- initially bare Pt(110), after adsorbing 2.3 Cl per nm², removal of one surface atom as Pt(g), 0.87 nm² cell: RPBE//r²SCAN+rVV10 (remark: not checked against measurements; an upper bound; its electronic state is in doubt; r2SCAN+rVV10's magnetism here may be an artefact) removal energy at the easiest site found, with any ligands taken from the surface 4.68 eV
- bare Co(0001) surface, O atom (in CO; bonded to C) of reacted W(CO)6 (split into C5O5W (on Co) and CO (on Co)), coverage 1.19 × 10¹⁴ cm⁻²: PBEsol ΔSCF on r²SCAN+rVV10 geometries (remark: its lab check passed, but had no case like this; other products may be lower) O 1s core-level binding energy (CLBE, Fermi-level reference, aligned to one measured peak) 531.96 eV
- an isolated pair of neutral Cl and Ca atoms, lowest electronic state found, spin-unrestricted: scalar-relativistic r²SCAN ⟨S²⟩ value at R = 0.45 Å 0.76, ⟨S²⟩ value at R = 0.5 Å 1.06, ⟨S²⟩ value at R = 0.6 Å 3.76, ⟨S²⟩ value at R = 0.7 Å 2.05, ⟨S²⟩ value at R = 0.8 Å 3.75, ⟨S²⟩ value at R = 0.9 Å 3.75
- H-MoSTe/MoSe₂ heterobilayer with AbA BaB stacking (top layer Te-Mo-S from the bottom up), stacking notation starts at the bottom, capitals mark anions, common in-plane lattice imposed on the layers: HSE06 on r²SCAN+rVV10 geometries (remark: not checked against measurements) valence band edge Ev at the zone centre relative to the vacuum above the top surface -6.368 eV, layer-projected weight of the valence band maximum (VBM) on layer 1 from the bottom 2 %, layer-projected weight of the valence band maximum (VBM) on layer 2 from the bottom 98 %, conduction band minimum at K relative to the top vacuum level -5.421 eV, layer-projected weight of the conduction band minimum (CBM) on layer 1 from the bottom 100 %, layer-projected weight of the conduction band minimum (CBM) on layer 2 from the bottom 0.00 %
- melt-quenched amorphous InGaZnO₄ (quench rate 3 K/ps), O atom (bonded to 1 In, 2 Ga and 1 Zn; 3.13 Å from the defect) at an O vacancy (charge +2; the missing O was bonded to 3 In; nearest metals In at 2.2 Å, In at 2.3 Å, In at 2.4 Å, Zn at 2.8 Å and Ga at 3.4 Å): HSE06 on r²SCAN geometries (remark: such values missed their lab check; a learned potential made the glass; includes a lasting rearrangement of the glass) ¹⁷O NMR quadrupolar coupling parameter C_Q -2.18 MHz
- amorphous multicomponent oxide with In, Ga and Zn cations in a mole ratio of 4:2:3, In atom (neighbours O at 2.02, 2.06, 2.07 and 2.19 Å; nearest metal In at 3.14 Å; 4.83 Å from the defect) at an O vacancy (charge +1; the missing O was bonded to 1 In, 1 Ga and 1 Zn; nearest metals In at 1.5 Å, Zn at 2.1 Å, Zn at 2.8 Å, Ga at 3.2 Å and Ga at 3.4 Å): DFT-r2SCAN (remark: a learned potential made the glass; this form is never the stable one in HSE06) Ns↑ − Ns↓ in the atom's PAW sphere 0.004 electrons, p-electron spin moment of the atom within its PAW sphere 0.003 electrons, d-projected spin population within the atomic PAW sphere 0.001 electrons
- the gas-phase ion-pair formation e⁻ + SiCl2BrI → SiCl2Br⁺ + I⁻ + e⁻: r²SCAN-D4//ωB97X-D3(BJ) (remark: not checked against measurements) 0 K thermochemical threshold energy 7.79 eV
- reaction Me-amd* → CH3NC(CH3)NCH2* + H* on Al/Sc-terminated Al3Sc(111), Me-amd: N,N'-dimethylacetamidinate: optB88-vdW//rev-vdW-DF2 (remark: not checked against measurements) reaction energy E_rxn, non-interacting separate adsorbates -0.05 eV
- amorphous Si3N4 with 4.3 NH2 and 4.3 NH per nm², reaction [C5H7O2]* + TiCl4 → Cl* + [C5H7O2]TiCl3 at a full inhibitor layer of acetylacetone (enol) (bound by Hacac + NH2* → C5H7O2* + NH3; 3.4 per nm²), 1.16 nm² cell, gas at 10 Pa: transition-state theory on optB88-vdW//r²SCAN+rVV10 (remark: not checked against measurements; a higher saddle may lie on the way; its edge-sharing tetrahedra may be unusually reactive; one patch of a glass that a learned potential made; the slab has a lower form; with estimated vibrations) Arrhenius Ea of the reaction from the adsorbed state at 250 °C 3.43 eV, log10 of the rate constant from the adsorbed state in s⁻¹ at 250 °C -19.9, log10(k_−1/s⁻¹) for the reverse step at 250 °C -22.1, log10 of the reactive sticking probability at 250 °C -27.5
- amorphous multicomponent oxide with In, Ga and Zn cations in a mole ratio of 2:2:1, Ga atom (bonded to 4 O at 1.80 to 1.86 Å) (the higher in coupling of 2 such), defect-free, melt-quenched sample 2: HSE06 on r²SCAN geometries (remark: such values missed their lab check; a learned potential made the glass) ⁷¹Ga QCC (C_Q) 20.8 MHz
- amorphous multicomponent oxide with In, Ga and Zn cations in a mole ratio of 3:1:1, In atom (bonded to 6 O; to 5 O without the defect; 3.35 Å from the defect) at an O vacancy holding one H (charge +1; as H on metal; the missing O was bonded to 2 In and 1 Zn; nearest metals In at 1.8 Å, Zn at 1.9 Å, In at 2.1 Å, In at 3.3 Å and Zn at 3.4 Å): HSE06 on r²SCAN geometries (remark: such values missed their lab check, which had only other elements; a learned potential made the glass; includes a lasting rearrangement of the glass; the sign means little, as η is near 1) nuclear quadrupole interaction constant C_Q(¹¹⁵In) 193 MHz
- Si(001) surface with a 2×1 surface unit cell and H termination, reaction GaCl3(g) + H* → GaCl2* + HCl(g) (exchange with a surface group; the two bonds swap partners) at a surface Si atom, surface cell area 2.36 nm²: transition-state theory on ωB97M-V//r²SCAN+rVV10 (remark: not checked against measurements) lg(r/s⁻¹) per free surface site, gas → TS, 1 Torr, 400 °C -4.1, lg(r/s⁻¹) per free surface site, gas → TS, 1 Torr, 600 °C -2.6, lg(r/s⁻¹) per free surface site, gas → TS, 1 Torr, 800 °C -1.6, lg(r/s⁻¹) per free surface site, gas → TS, 1 Torr, 1000 °C -0.8, log10 k (s⁻¹) for barrier crossing from the adsorbed state, 400 °C 2.4, log10 k (s⁻¹) for barrier crossing from the adsorbed state, 600 °C 4.8
- gas-phase dissociative ionization e⁻ + HfCp(NMe2) → HfCp⁺ + NMe2 + 2 e⁻: ωB97M-V//ωB97X-D3(BJ) (remark: not checked against measurements; spin-contaminated; a ground state's spin is unsure) 0 K thermochemical threshold energy 9.82 eV
- wurtzite GaN (P63mc), interstitial F, net spin 0 μB at charge +1 and 1 μB at charge 0: DD-r²SCAN (remark: one charge is never the lowest (negative U); one vibration describes it poorly; from an extrapolated curve; such barriers missed their lab check, and real ones can be far lower) classical e⁻ capture barrier (CCD curve crossing, q_initial = +1) 0.04 eV
- B-Ta₂O₅ (C2/c, #15), Cr interstitial defect (Crᵢ): DFT-r2SCAN r_min(Cr–O), charge state q = 0 1.97 angstrom
- gas-phase dissociation SnMe(NH2)2 → Sn(NH2)2 + CH3: PBE0-D3(BJ)//ωB97X-D3(BJ) (remark: not checked against measurements) energy required to break the bond at T = 0 K 0.91 eV
- gaseous Ru(CO)4(PMe3), name: tetracarbonyl(trimethylphosphine)ruthenium: ωB97M-V//ωB97X-D3(BJ) (remark: not checked against measurements; the ion is at best metastable; a dipole-bound anion wouldn't show in this basis) adiabatic electron affinity EA_ad -0.08 eV
- outward hopping of B at the Si termination of CoSi₂(111), 2.0 B atoms/nm², from the lowest-energy site at a depth of 2.58–5.16 Å to the lowest-energy site within 2.58 Å below the surface: rev-vdW-DF2 + harmonic transition-state theory (remark: not checked against measurements; the thin clean slab is slightly more stable with its upper planes slid) log₁₀(k/s⁻¹) at 200 °C 8.3, log₁₀(k/s⁻¹) at 300 °C 9.2, log₁₀(k/s⁻¹) at 400 °C 9.8
- the gas-phase dissociation MoO2Br2 → MoO2Br + Br: ωB97M-V//ωB97X-D3(BJ) (remark: not checked against measurements) energy required to break the bond at T = 0 K 3.39 eV
- the gas-phase dissociative electron attachment e⁻ + PtCl(CO)2 → PtCl(CO)⁻ + CO: ωB97M-V//ωB97X-D3(BJ) (remark: not checked against measurements) 0 K thermochemical threshold energy -2.52 eV
- addition reaction MoO₂Cl₂ + NH₃ → Mo(NH₂O)(OH)Cl₂ in the gas phase: ωB97X-D3(BJ) distance in the product between the formerly bonded H and N atoms 3.88 angstrom, MBO of the broken H–N bond in the product 0.00, H–O internuclear separation for the product's new bond 0.97 angstrom, Mayer bond order (MBO) of the newly formed H–O bond in the product 0.93, N–O internuclear separation for the product's new bond 1.41 angstrom, Mayer bond order (MBO) of the newly formed N–O bond in the product 0.95
- pristine W(110), reaction C3H7Si* → C3H7* + Si* at a full inhibitor layer of trichloro(propyl)silane (bound by Si(nPr)Cl3 → SiC3H7* + 3 Cl*; 1.3 per nm²), 1.48 nm² surface unit cell: transition-state theory on optB88-vdW//r²SCAN+rVV10 (remark: r2SCAN+rVV10 missed its lab check on layers' densities and losses; the product can fall back, so it assumes a further step that takes 1 s; the products may lie far above their lowest places) log10 of the net rate per site in s⁻¹ at 150 °C, ignoring competing reactions -15.1, log10 of the net rate per site in s⁻¹ at 250 °C, ignoring competing reactions -12.2, log10 of the net rate per site in s⁻¹ at 350 °C, ignoring competing reactions -10.2, log10 of the net rate per site in s⁻¹ at 450 °C, ignoring competing reactions -8.8
- As dangling bond with two Ga and one Al back bonds near the interface between Al₂O₃ and As-terminated GaAs(001), 1.0 Å into the GaAs from interface 2, the lower As-terminated (001) face of GaAs against Al2O3, Fermi level at the VBM of GaAs, against H2 molecules: DFT-r2SCAN (remark: one site in one model; not checked against measurements) formation energy starting from the H-saturated site, charge state q = +1 -0.73 eV, formation energy starting from the H-saturated site, charge state q = -1 0.85 eV
- MoS₂ (P6₃/mmc, #194), 2H structure, tensile strain applied along [21̄1̄0], other strain components free to relax: optB88-vdW true stress at 1% elongation 1.88 GPa, true stress at 2.5% elongation 4.44 GPa, true stress at 5% elongation 8.02 GPa, true stress at 7.5% elongation 10.8 GPa, true stress at 10% elongation 13.0 GPa, true stress at 12.5% elongation 14.6 GPa
- La/Ta co-substituted Pca2₁ Hf₀.₅Zr₀.₅O₂ (La on 6.25% of cation sites, Ta on 6.25% of cation sites), relaxed lattice parameters and positions (zero stress), one Hf₁₄Zr₁₄La₂Ta₂O₆₄ SQS, no configurational averaging: r²SCAN+rVV10 mass density 8.273 g/cm³, effective polar optical phonon frequency 293 cm-1
- unsupported 6-cation-layer HfO₂ (110) slab cleaved from the tetragonal P42/nmc phase, Miller indices referred to a 3.6 × 3.6 × 5.2 Å cell, NH substituted for O, 2 per 26 Å² surface cell on each side: r²SCAN on r²SCAN+rVV10 geometries (remark: not checked against measurements; it may have no barrier to the lower form; only metastable) surface energy (mean of both faces, relative to the crystal and free NH3 and H2O at 0 K) 3.25 J/m2, energy with respect to the bulk monoclinic (P21/c) phase and isolated NH₃ and H₂O molecules at 0 K 1027.9 meV per cation
- Al₂O₃ (amorphous, 7.2 surface OH per nm²), C atom (bonded to 3 H and N; one of 4 alike) of intact adsorbed SiH2(NMe2)2, coverage 0.90 × 10¹⁴ cm⁻²: r²SCAN ΔSCF on r²SCAN+rVV10 geometries (remark: not checked against measurements; one small patch, and a learned potential made the glass; the surface is metastable, as it has a lower form) core-level C 1s binding-energy shift (relative to C bonded to 3 H and N in gaseous SiH2(NMe2)2) -0.15 eV, initial-state part of the C 1s shift (relative to C bonded to 3 H and N in gaseous SiH2(NMe2)2) 0.85 eV, final-state (screening) part of the C 1s shift (relative to C bonded to 3 H and N in gaseous SiH2(NMe2)2) -1.00 eV
- gaseous HfCl4(py), name: tetrachloro(pyridine)hafnium: B2GP-PLYP-D3(BJ)//ωB97X-D3(BJ) (remark: not checked against measurements) VIE 10.59 eV, adiabatic ionization energy 9.49 eV, electron affinity (vertical) 0.75 eV, adiabatic electron affinity EA_ad 1.33 eV, anion VDE 2.02 eV
- Pca2₁ HfO₂ with 6.25% Y on cation sites, compensated by vacancies on 1.56% of O sites, stress-free, one Hf₃₀Y₂O₆₃ SQS, monodomain, 1 = long axis, 3 = polarization direction with fluorite as the nonpolar reference: DFT (LDA) (remark: not checked against measurements) d33 -2.6 pm/V, d31 -0.8 pm/V, d32 -2.1 pm/V, d15 -1.2 pm/V, d24 7.6 pm/V, d33,f (clamped film, along c) -3.60 pm/V
- the gas-phase dissociative ionization e⁻ + H3PO3 → PO(OH)2 + H⁺ + 2 e⁻, parent molecule: phosphonic acid: PBE0-D3(BJ)//ωB97X-D3(BJ) (remark: not checked against measurements) 0 K thermochemical threshold energy 17.40 eV
- the reaction cyclo[C(CHC)CCHCHCH]* → cyclo[CCCHCHCH]* + CHC* on Al-terminated RuAl(100): r²SCAN+rVV10//rev-vdW-DF2 (remark: the same calculation in rev-vdW-DF2 missed its lab check) transition-state energy relative to the adsorbed reactant 1.21 eV
- perovskite LaScO3, stress-free, space group Pnma, pseudocubic axes a ≤ b ≤ c: PBEsol on r²SCAN+rVV10 geometries (remark: not checked against measurements) mean Z*aa(O) -2.67 e, ⟨Z*bb⟩ of O -2.80 e, average c-axis Born charge of oxygen -2.80 e